Simulation summary

Q: What does DFT-r2SCAN give for Sr3Ca3HfSn5O18(0 1 1) (No. 11)?
A: The ionization potential is 4.8 eV.